DFT results

| Formula | Case | Theory | Remark | Adsorption energy difference from the bare surface (positive if weaker) [eV] |
|---|---|---|---|---|
| AlI<sub>3</sub> on Al/Sc-terminated Al<sub>3</sub>Sc(111) in the presence of preadsorbed N(CH<sub>3</sub>)<sub>2</sub> (4.3 × 10¹⁴ cm⁻²) | simulation cell of 1.16 nm² in the surface plane | RPBE//rev-vdW-DF2 | the same calculation in rev-vdW-DF2 missed its lab check on clean surfaces; an adsorbed state may be short-lived; it binds differently on the clean surface | 1.80 |
| RhCl(PF₃)₂ on Al-precovered Rh(211) (5.6 Al/nm²) | 1.78 nm² cell | RPBE//rev-vdW-DF2 | the same calculation in rev-vdW-DF2 missed its lab check on clean surfaces; an adsorbed state may be short-lived; it may split as it lands; a bond is so stretched that an adsorbate may be little more than its pieces; the clean surface was searched harder than the layer | 0.05 |
| MoO2Cl2 adsorbed on Mo(321) precovered with 7.2 CO per nm² | 1.11 nm² cell | r²SCAN+rVV10//rev-vdW-DF2 | the same calculation in rev-vdW-DF2 missed its lab check on clean surfaces; the layer rearranges into a higher form than its reference, and a lower one may exist; it may split as it lands; an adsorbed state may be short-lived | 2.06 |
| Ru(CH2CHCH2)2(cod) adsorbed on Ru(0001) precovered with 7.5 O per nm² | 1.59 nm² cell, cod: 1,5-cyclooctadiene | r²SCAN+rVV10//rev-vdW-DF2 | the same calculation in rev-vdW-DF2 missed its lab check on clean surfaces; it may split as it lands | -0.02 |
| CH<sub>3</sub>/Ir(211) with 1.6 EtCp nm⁻² preadsorbed | simulation cell of 1.82 nm² in the surface plane | RPBE//rev-vdW-DF2 | the same calculation in rev-vdW-DF2 missed its lab check on clean surfaces; the clean surface's cell may differ in width | 0.18 |
| SiH<sub>4</sub> adsorbed on the Cl-precovered (6.9 nm⁻²), Ni/Si-terminated NiSi(111) surface | simulation cell of 1.16 nm² in the surface plane | rev-vdW-DF2 | this method missed its lab check on clean surfaces; it binds differently on the clean surface | -0.02 |
| Cu(P(CH3)3) adsorbed on Al-terminated θ-CuAl2(001) precovered with 10.9 Al per nm² | simulation cell of 1.83 nm² in the surface plane | optB88-vdW//rev-vdW-DF2 | the same calculation in rev-vdW-DF2 missed its lab check on clean surfaces; the clean surface's cell may differ in width | -0.44 |
| SiHCl3 adsorbed on Si-terminated C54-TiSi2(111) precovered with 3.9 (Cp) per nm² | simulation cell of 1.82 nm² in the surface plane | optB88-vdW//rev-vdW-DF2 | the same calculation in rev-vdW-DF2 missed its lab check on clean surfaces; a pose with a barely broken bond is lower; an adsorbed state may be short-lived; the layer has a lower arrangement that the search missed; the clean surface's cell may differ in width | -0.06 |